Relaxed structures from a DFT study of Sc on Ga's site at the threading screw (c-type) dislocation in GaN (P63mc)

They can include metastable forms and reference structures, such as a clean host or a free molecule. Learned potentials proposed many of the starting structures, and made any amorphous part.

The defect in the dipole's cell (Ga335N336Sc, charge +2, net moment 2 μB), relaxed in r2SCAN:
672
Lattice="17.5781 -19.2567 2.5678 20.6375 19.2567 -2.5087 0 0 10.3674" pbc="T T T"
N 15.379 13.304 -1.394
N 16.967 10.537 -1.342
N 23.313 10.563 -1.304
N 24.894 13.331 -1.291
N 20.139 10.554 -1.245
N 18.543 13.318 -1.19
N 21.719 13.326 -1.161
N 23.289 16.095 -0.986
Ga 13.754 8.701 -0.919
Ga 26.521 8.733 -0.886
N 20.111 16.088 -0.945
Ga 15.348 11.452 -0.803
Ga 15.351 5.954 -0.661
Ga 24.924 5.99 -0.676
Ga 16.945 8.704 -0.687
Ga 23.33 8.728 -0.668
Ga 24.923 11.477 -0.732
Ga 20.138 8.718 -0.601
Ga 18.537 11.461 -0.621
Ga 21.73 11.471 -0.598
Ga 16.932 14.212 -0.573
Ga 18.546 5.965 -0.513
Ga 21.736 5.979 -0.515
Ga 20.125 14.214 -0.459
Ga 23.318 14.221 -0.507
Ga 16.961 3.217 -0.332
Ga 20.149 3.226 -0.283
Ga 23.328 3.245 -0.347
N 4.255 3.235 -0.24
Ga 18.515 16.96 -0.236
Ga 21.699 16.965 -0.22
Ga 12.214 0.478 0
Ga 15.392 0.472 -0.018
Ga 18.574 0.473 -0.003
Ga 21.747 0.484 0.006
Ga 24.895 0.518 -0.024
N 32.85 3.238 0.02
N 7.499 3.224 0.075
Ga 2.634 2.287 0.242
N 9.304 0.322 0.281
Ga 23.384 -2.265 0.377
Ga 5.827 2.282 0.368
Ga 34.476 2.275 0.399
N 28.263 -3.159 0.485
Ga 13.833 -2.282 0.469
N 9.051 5.949 0.509
N 31.234 5.973 0.49
Ga 26.572 -2.249 0.621
Sc 31.268 2.063 0.686
N 29.602 3.225 0.687
N 10.619 8.703 0.696
N 29.657 8.737 0.739
Ga 24.979 -5.019 0.78
N 8.956 -3.148 0.774
N 10.731 3.215 0.821
N 7.43 -5.922 0.92
Ga 12.248 -5.032 0.897
Ga 10.652 -2.27 0.905
Ga 9.049 2.396 0.882
Ga 7.393 5.035 0.882
Ga 32.881 5.026 0.861
N 28.065 5.976 0.94
N 12.222 5.945 0.974
N 13.794 8.698 1.037
Ga 10.651 -7.77 1.139
Ga 26.567 -7.785 1.079
N 31.381 -3.16 1.147
N 26.486 8.737 1.069
Ga 28.154 -5.004 1.186
Ga 8.984 7.783 1.152
N 15.391 11.443 1.15
N 24.899 11.5 1.223
N 5.813 -3.163 1.32
N 26.504 3.172 1.345
Ga 29.713 5.039 1.334
N 15.376 5.923 1.295
N 24.908 5.955 1.278
N 16.967 8.689 1.267
N 23.316 8.722 1.285
N 18.554 11.466 1.332
Ga 29.74 -7.792 1.444
Ga 9.065 -4.992 1.359
N 13.802 3.145 1.433
Ga 10.583 5.037 1.395
N 18.556 5.934 1.441
N 21.735 5.947 1.439
N 20.141 8.707 1.353
N 21.726 11.482 1.355
N 16.974 14.227 1.379
N 23.307 14.255 1.447
Ga 7.477 -7.77 1.498
N 34.511 -3.157 1.521
Ga 12.165 7.791 1.536
N 20.136 14.239 1.494
Ga 29.758 -2.2 1.553
N 16.975 3.168 1.625
N 23.339 3.182 1.609
Ga 28.115 7.815 1.55
Ga 13.758 10.536 1.644
Ga 31.329 -5.039 1.683
N 7.173 -0.377 1.69
N 28.317 0.375 1.673
N 20.158 3.179 1.672
Ga 26.521 10.571 1.716
N 18.545 16.998 1.716
N 21.71 17.004 1.734
Ga 5.873 -5.035 1.786
N 4.165 -0.392 1.815
Ga 26.533 5.064 1.82
Ga 15.351 7.786 1.836
Ga 24.932 7.814 1.848
Ga 15.37 13.254 1.838
Ga 7.396 -2.273 1.894
N 1.018 -0.408 1.86
N 36.056 -0.405 1.928
N 32.838 -0.321 1.876
N 15.409 0.402 1.939
N 24.989 0.41 1.937
Ga 28.142 2.325 1.868
Ga 13.758 5.037 1.867
Ga 16.953 10.527 1.889
Ga 23.333 10.561 1.925
Ga 24.925 13.319 1.938
N 29.613 -0.237 2.012
N 12.244 0.321 1.964
N 18.589 0.42 1.953
N 21.779 0.425 1.963
Ga 18.548 7.792 1.993
Ga 21.74 7.806 1.998
Ga 20.141 10.547 1.985
Ga 18.543 13.286 2.038
Ga 12.227 2.255 2.051
Ga 16.955 5.045 2.093
Ga 23.34 5.061 2.081
Ga 21.731 13.302 2.069
Ga 4.242 -2.283 2.196
Ga 32.901 -2.275 2.154
N 2.621 2.35 2.197
Ga 20.149 5.053 2.157
Ga 23.316 16.056 2.241
N 15.411 -16.031 2.317
N 18.615 -16.024 2.259
N 17.013 -2.332 2.269
N 20.208 -2.325 2.254
N 23.413 -2.324 2.335
Ga 8.78 0.36 2.311
Ga 15.386 2.295 2.312
Ga 24.941 2.315 2.278
N 5.811 2.372 2.318
Ga 20.125 16.041 2.283
N 13.829 -2.347 2.422
Ga 18.568 2.302 2.39
Ga 21.753 2.31 2.389
N 34.43 2.354 2.365
N 17.003 -13.288 2.508
N 20.215 -13.287 2.515
N 18.612 -5.068 2.478
N 21.811 -5.063 2.528
N 18.609 -10.548 2.606
N 17.01 -7.808 2.626
N 20.213 -7.806 2.613
N 15.414 -5.073 2.576
N 26.646 -2.344 2.595
Ga 2.595 0.461 2.598
Ga 5.703 0.471 2.603
N 13.796 -13.279 2.664
N 23.427 -13.294 2.698
N 15.405 -10.545 2.685
N 21.817 -10.548 2.684
N 25.009 -5.052 2.735
Ga 13.855 -0.451 2.745
Ga 17.007 -0.45 2.692
Ga 20.183 -0.445 2.694
Ga 23.368 -0.435 2.72
Ga 34.483 0.455 2.697
Ga 37.652 0.455 2.675
Ga 17.023 -16.975 2.813
N 13.809 -7.805 2.792
N 23.413 -7.802 2.752
Ga 26.56 -0.441 2.752
N 31.182 2.442 2.776
N 7.433 5.039 2.836
N 32.846 5.09 2.822
N 25.016 -10.553 2.917
N 12.201 -10.53 2.913
N 12.222 -5.071 2.851
N 10.665 -2.359 2.875
Ga 31.397 0.562 2.859
N 8.98 2.228 2.852
N 26.601 -7.802 3.034
Ga 18.614 -3.2 2.97
Ga 21.798 -3.192 3.008
Ga 4.201 3.211 2.986
Ga 15.42 -14.222 3.133
Ga 18.608 -14.22 3.066
N 10.608 -7.763 3.096
N 28.199 -5.069 3.142
Ga 15.442 -3.206 3.057
Ga 10.807 -0.496 3.081
N 9.032 7.763 3.11
Ga 21.793 -14.221 3.154
Ga 17.016 -11.467 3.239
Ga 20.201 -11.465 3.241
Ga 17.026 -5.957 3.197
Ga 20.206 -5.952 3.176
Ga 24.991 -3.174 3.184
Ga 15.43 -8.713 3.339
Ga 18.613 -8.711 3.254
Ga 21.795 -8.708 3.321
Ga 23.386 -5.945 3.306
N 9.011 -4.975 3.321
Ga 12.295 -3.224 3.344
Ga 7.375 3.166 3.293
Ga 32.866 3.226 3.266
N 29.63 5.036 3.295
Ga 13.831 -11.46 3.392
Ga 23.383 -11.468 3.405
N 29.786 -7.8 3.4
Ga 13.849 -5.964 3.376
N 10.63 4.973 3.359
Ga 24.972 -8.713 3.536
N 7.434 -7.747 3.455
N 29.916 -2.48 3.483
N 12.206 7.755 3.494
N 28.068 7.801 3.506
Ga 12.239 -8.698 3.569
Ga 26.552 -5.958 3.602
N 31.413 -5.083 3.632
N 13.791 10.529 3.599
Ga 10.653 -11.458 3.687
Ga 10.652 -5.929 3.723
N 5.844 -4.974 3.744
Ga 28.181 -3.248 3.703
Ga 8.98 5.927 3.735
Ga 31.288 5.958 3.711
N 26.487 10.568 3.671
N 27.973 2.255 3.814
N 13.8 4.991 3.825
N 26.465 5.041 3.774
N 15.38 7.766 3.791
N 24.898 7.803 3.802
N 16.967 10.536 3.842
N 15.377 13.302 3.789
Ga 9.063 -8.689 3.902
Ga 28.149 -8.715 3.867
N 7.425 -2.157 3.855
Ga 29.657 3.218 3.925
N 18.556 7.78 3.946
Ga 10.572 8.698 3.923
N 20.14 10.552 3.938
N 23.313 10.563 3.879
N 24.893 13.331 3.893
Ga 29.749 -5.974 4.031
Ga 9.064 -3.159 3.987
N 12.254 2.19 3.999
Ga 10.607 3.168 4.045
N 16.97 5.013 4.047
N 23.309 5.039 4.034
N 21.728 7.795 3.951
Ga 29.702 8.726 3.966
N 18.546 13.312 3.992
N 21.72 13.325 4.023
Ga 7.475 -5.927 4.146
N 32.984 -2.26 4.098
Ga 29.706 -0.716 4.136
N 20.143 5.027 4.11
N 4.25 -2.231 4.151
N 24.877 2.281 4.229
Ga 12.164 5.942 4.202
Ga 28.106 5.98 4.165
N 20.112 16.085 4.239
N 23.288 16.094 4.197
N 15.388 2.25 4.266
N 18.562 2.266 4.344
N 21.73 2.275 4.342
Ga 13.754 8.7 4.265
Ga 26.52 8.732 4.297
Ga 31.391 -3.306 4.394
Ga 15.347 11.45 4.381
Ga 5.887 -3.176 4.547
N 5.837 0.537 4.534
Ga 15.352 5.955 4.523
Ga 24.921 5.99 4.507
Ga 16.945 8.704 4.497
Ga 23.329 8.729 4.515
Ga 24.923 11.477 4.452
N 16.972 -0.487 4.646
N 20.156 -0.482 4.648
N 2.639 0.502 4.551
N 37.668 0.493 4.629
Ga 26.502 3.259 4.57
Ga 20.138 8.718 4.583
Ga 18.538 11.458 4.563
Ga 21.731 11.47 4.586
Ga 16.936 14.201 4.609
Ga 34.526 -3.234 4.741
N 13.762 -0.497 4.7
N 23.311 -0.479 4.672
N 26.392 -0.478 4.706
N 34.49 0.486 4.652
Ga 13.761 3.211 4.662
Ga 18.545 5.966 4.671
Ga 21.734 5.98 4.668
Ga 20.126 14.211 4.724
Ga 23.318 14.221 4.676
N 17.002 -16.915 4.769
N 31.29 0.371 4.761
Ga 23.323 3.246 4.835
N 18.596 -3.225 4.925
Ga 7.474 -0.404 4.933
Ga 27.991 0.521 4.906
N 4.248 3.24 4.944
Ga 16.96 3.217 4.852
Ga 20.145 3.227 4.901
Ga 18.514 16.954 4.946
N 18.605 -14.175 5.02
N 15.386 -3.226 5.013
N 21.802 -3.223 4.964
N 10.426 -0.35 5.038
Ga 21.699 16.964 4.964
N 15.404 -14.177 5.089
N 21.805 -14.172 5.107
N 20.21 -5.964 5.131
N 25.01 -3.221 5.143
Ga 1.051 -0.462 5.089
Ga 4.244 -0.452 5.053
Ga 32.917 -0.523 5.111
N 17.006 -11.44 5.193
N 20.21 -11.44 5.194
N 18.609 -8.702 5.207
N 17.003 -5.963 5.151
Ga 36.086 -0.474 5.154
Ga 12.196 0.485 5.207
Ga 15.384 0.473 5.17
Ga 18.566 0.473 5.181
Ga 21.732 0.484 5.189
Ga 24.866 0.518 5.167
N 32.821 3.22 5.23
N 13.804 -11.436 5.346
N 15.403 -8.7 5.293
N 21.815 -8.708 5.275
N 13.792 -5.956 5.331
N 23.417 -5.966 5.263
N 12.156 -3.196 5.306
N 7.491 3.227 5.257
N 23.414 -11.458 5.359
N 9.239 0.419 5.406
Ga 2.629 2.289 5.425
Ga 15.416 -16.053 5.544
Ga 18.601 -16.048 5.487
N 12.198 -8.696 5.525
N 25.014 -8.722 5.493
Ga 17.005 -2.282 5.498
Ga 20.191 -2.278 5.481
N 10.606 -11.455 5.644
N 26.613 -5.964 5.56
Ga 23.373 -2.266 5.559
Ga 5.817 2.289 5.556
Ga 34.47 2.264 5.588
Ga 17.013 -13.299 5.737
Ga 20.195 -13.295 5.744
N 10.587 -5.93 5.681
Ga 18.609 -5.034 5.708
N 28.231 -3.186 5.662
Ga 13.822 -2.28 5.653
N 9.052 5.946 5.693
N 31.231 5.969 5.67
Ga 18.608 -10.543 5.836
N 28.197 -8.729 5.825
Ga 20.204 -7.788 5.843
Ga 15.425 -5.035 5.806
Ga 21.794 -5.031 5.757
Ga 26.547 -2.25 5.792
Ga 13.836 -13.291 5.889
Ga 23.38 -13.309 5.923
Ga 15.426 -10.541 5.915
Ga 21.794 -10.546 5.913
N 9.018 -8.694 5.858
Ga 17.019 -7.788 5.856
Ga 31.274 2.274 5.893
N 29.593 3.208 5.878
N 10.619 8.7 5.879
N 29.657 8.733 5.923
Ga 13.833 -7.788 6.021
Ga 23.387 -7.789 5.981
N 29.788 -5.957 5.988
Ga 24.972 -5.025 5.963
N 8.941 -3.143 5.962
N 10.735 3.214 6.017
Ga 24.977 -10.557 6.145
Ga 12.24 -10.539 6.14
N 7.427 -5.922 6.102
Ga 12.241 -5.025 6.082
Ga 10.63 -2.265 6.119
Ga 9.041 2.397 6.075
Ga 7.39 5.037 6.066
Ga 32.878 5.036 6.052
N 28.066 5.967 6.12
N 12.223 5.945 6.158
N 13.794 8.696 6.22
Ga 10.65 -7.769 6.323
Ga 26.562 -7.792 6.262
N 31.365 -3.163 6.329
Ga 8.984 7.781 6.336
N 26.486 8.733 6.253
N 15.391 11.437 6.334
Ga 28.139 -5.023 6.366
N 24.899 11.497 6.407
Ga 9.059 -4.991 6.544
N 5.81 -3.163 6.505
N 26.501 3.175 6.529
Ga 29.714 5.041 6.512
N 15.375 5.921 6.48
N 24.906 5.956 6.463
N 16.967 8.687 6.451
N 20.141 8.706 6.536
N 23.316 8.721 6.469
N 18.555 11.462 6.516
N 21.726 11.481 6.539
Ga 29.738 -7.796 6.627
N 13.8 3.138 6.622
Ga 10.584 5.037 6.586
N 18.555 5.933 6.625
N 21.733 5.948 6.623
N 16.979 14.214 6.562
N 23.307 14.254 6.631
Ga 7.476 -7.77 6.681
N 34.517 -3.176 6.698
Ga 29.692 -2.249 6.702
Ga 12.165 7.79 6.721
Ga 28.115 7.81 6.732
N 20.137 14.238 6.678
N 16.974 3.166 6.809
N 23.335 3.185 6.792
Ga 13.758 10.533 6.828
Ga 31.322 -5.045 6.863
N 7.163 -0.376 6.868
N 28.199 0.375 6.889
N 20.156 3.18 6.856
Ga 26.521 10.567 6.9
N 18.541 16.992 6.9
N 21.71 17.003 6.918
Ga 5.872 -5.034 6.97
N 1.02 -0.409 7.045
N 4.164 -0.391 7.004
Ga 28.137 2.315 7.027
Ga 26.531 5.063 7.001
Ga 15.35 7.784 7.02
Ga 24.931 7.813 7.031
Ga 15.371 13.248 7.021
Ga 7.389 -2.26 7.083
N 32.891 -0.396 7.067
N 36.064 -0.412 7.113
N 15.406 0.396 7.125
N 18.585 0.419 7.137
N 21.769 0.426 7.147
N 24.959 0.419 7.13
Ga 13.756 5.033 7.052
Ga 16.953 10.524 7.073
Ga 23.333 10.56 7.109
Ga 24.924 13.316 7.121
N 12.233 0.292 7.155
Ga 12.231 2.229 7.243
Ga 18.548 7.791 7.177
Ga 21.74 7.805 7.182
Ga 20.142 10.545 7.169
Ga 18.546 13.28 7.223
Ga 32.904 -2.317 7.338
N 29.444 -0.301 7.261
Ga 16.954 5.043 7.277
Ga 20.148 5.052 7.341
Ga 23.338 5.063 7.264
Ga 21.732 13.301 7.252
N 18.611 -16.022 7.442
Ga 4.241 -2.282 7.379
N 20.205 -2.325 7.438
N 2.621 2.35 7.381
Ga 23.316 16.055 7.424
N 15.398 -16.027 7.501
N 17.013 -2.334 7.453
N 23.407 -2.322 7.518
Ga 8.799 0.348 7.503
Ga 15.386 2.29 7.496
Ga 24.937 2.321 7.46
N 34.453 2.336 7.547
N 5.806 2.373 7.505
Ga 20.125 16.041 7.466
N 13.832 -2.36 7.604
Ga 18.567 2.301 7.574
Ga 21.751 2.31 7.572
N 17.002 -13.288 7.692
N 20.213 -13.285 7.698
N 18.612 -5.069 7.661
N 21.809 -5.063 7.712
N 13.793 -13.286 7.846
N 18.609 -10.548 7.79
N 17.011 -7.81 7.809
N 20.212 -7.807 7.796
N 15.417 -5.077 7.759
N 26.632 -2.338 7.773
Ga 2.596 0.462 7.782
Ga 5.712 0.47 7.787
Ga 31.358 0.493 7.839
N 23.426 -13.293 7.879
N 15.404 -10.549 7.868
N 21.816 -10.548 7.868
N 23.412 -7.802 7.936
N 25.005 -5.052 7.92
Ga 13.845 -0.461 7.925
Ga 17.005 -0.452 7.875
Ga 20.178 -0.445 7.878
Ga 23.356 -0.434 7.904
Ga 26.541 -0.428 7.903
Ga 34.487 0.438 7.888
Ga 37.654 0.453 7.858
N 31.249 2.386 7.901
Ga 17.018 -16.972 7.994
N 13.812 -7.813 7.974
N 12.23 -5.09 8.033
N 8.964 2.263 8.039
N 7.423 5.056 8.02
N 32.847 5.084 8.002
N 25.015 -10.555 8.101
N 12.201 -10.535 8.096
N 10.68 -2.421 8.074
Ga 18.607 -14.219 8.249
N 26.598 -7.808 8.218
Ga 15.445 -3.21 8.239
Ga 18.614 -3.201 8.154
Ga 21.796 -3.192 8.191
Ga 4.199 3.213 8.17
Ga 15.42 -14.223 8.319
Ga 21.791 -14.218 8.338
N 10.609 -7.77 8.28
N 28.187 -5.084 8.324
Ga 10.716 -0.539 8.276
N 9.032 7.767 8.294
Ga 17.017 -11.469 8.423
Ga 20.201 -11.464 8.425
Ga 18.613 -8.712 8.437
Ga 17.027 -5.96 8.381
Ga 20.206 -5.953 8.36
Ga 24.986 -3.172 8.365
Ga 32.905 3.211 8.437
Ga 15.432 -8.717 8.523
Ga 21.795 -8.708 8.504
Ga 23.384 -5.946 8.49
N 9.009 -4.995 8.503
Ga 12.308 -3.245 8.535
Ga 7.373 3.181 8.468
N 10.628 4.976 8.545
N 29.638 5.046 8.471
Ga 13.831 -11.464 8.575
Ga 23.382 -11.468 8.588
N 7.432 -7.753 8.639
N 29.784 -7.805 8.583
Ga 13.855 -5.974 8.559
N 29.893 -2.543 8.642
Ga 24.969 -8.716 8.721
N 12.206 7.755 8.678
N 28.07 7.801 8.688
Ga 12.241 -8.702 8.752
Ga 26.544 -5.967 8.788
N 31.412 -5.1 8.812
N 13.792 10.531 8.783
Ga 10.653 -11.459 8.871
Ga 10.656 -5.937 8.905
N 5.843 -4.982 8.928
Ga 28.15 -3.269 8.888
Ga 8.977 5.931 8.917
Ga 31.298 5.959 8.901
N 26.488 10.568 8.855
N 7.428 -2.18 9.041
N 27.996 2.263 8.99
N 13.798 4.99 9.008
N 26.473 5.04 8.958
N 15.379 7.766 8.975
N 24.9 7.802 8.986
Ga 9.063 -8.693 9.085
Ga 28.147 -8.718 9.052
Ga 29.659 3.246 9.092
N 18.556 7.78 9.13
N 21.728 7.795 9.135
Ga 10.573 8.701 9.107
Ga 29.744 -5.981 9.214
Ga 9.075 -3.179 9.161
N 12.241 2.182 9.188
Ga 10.568 3.151 9.19
N 16.971 5.013 9.231
N 23.312 5.037 9.218
Ga 29.704 8.726 9.15
Ga 7.474 -5.934 9.33
N 32.987 -2.314 9.281
N 4.253 -2.234 9.334
Ga 29.71 -0.79 9.25
N 20.145 5.027 9.294
N 15.387 2.25 9.45
N 24.89 2.283 9.413
Ga 12.16 5.94 9.385
Ga 28.109 5.986 9.354
N 18.564 2.266 9.528
N 21.737 2.274 9.526
Ga 31.383 -3.331 9.581
Ga 5.886 -3.186 9.728
N 31.241 0.219 9.749
N 2.644 0.499 9.735
N 5.865 0.523 9.724
N 16.981 -0.488 9.83
N 20.167 -0.481 9.833
N 34.458 0.47 9.843
N 37.661 0.489 9.813
Ga 13.755 3.209 9.841
Ga 26.507 3.266 9.757
Ga 34.531 -3.252 9.93
N 13.779 -0.504 9.883
N 23.335 -0.478 9.859
N 26.461 -0.46 9.875
N 17.009 -16.918 9.951
N 18.602 -3.224 10.109
N 21.81 -3.22 10.148
Ga 7.508 -0.438 10.097
Ga 28.002 0.598 10.089
N 18.605 -14.175 10.204
N 15.395 -3.228 10.196
Ga 32.88 -0.572 10.248
Ga 4.252 -0.456 10.233
N 15.404 -14.181 10.274
N 21.803 -14.169 10.291
N 17.006 -5.964 10.335
N 20.214 -5.962 10.315
N 25.028 -3.209 10.328
Ga 1.05 -0.463 10.272
Ga 36.074 -0.478 10.337
N 10.497 -0.427 10.264
N 17.007 -11.441 10.376
N 20.21 -11.438 10.378
N 18.611 -8.702 10.391
N 23.422 -5.961 10.447
N 23.412 -11.451 10.543
N 13.805 -11.439 10.53
N 15.406 -8.702 10.477
N 21.816 -8.704 10.459
N 13.798 -5.962 10.516
N 12.179 -3.214 10.498
Ga 15.427 -16.058 10.727
Ga 18.603 -16.049 10.67
N 12.2 -8.698 10.709
N 25.017 -8.717 10.677
N 26.623 -5.954 10.747
Ga 17.011 -2.282 10.682
Ga 20.197 -2.278 10.665
N 10.609 -11.457 10.827
Ga 17.013 -13.299 10.921
Ga 20.194 -13.294 10.928
N 10.591 -5.933 10.864
Ga 18.612 -5.034 10.892
Ga 21.797 -5.029 10.941
Ga 18.608 -10.542 11.02
N 9.02 -8.695 11.041
N 28.199 -8.726 11.009
Ga 17.02 -7.789 11.04
Ga 20.204 -7.787 11.027
Ga 15.428 -5.037 10.989
Ga 13.836 -13.294 11.076
Ga 23.375 -13.301 11.107
Ga 15.426 -10.543 11.099
Ga 21.793 -10.542 11.097
Ga 13.836 -7.79 11.205
Ga 23.389 -7.786 11.165
N 29.794 -5.951 11.172
Ga 24.977 -10.552 11.329
Ga 12.242 -10.539 11.324
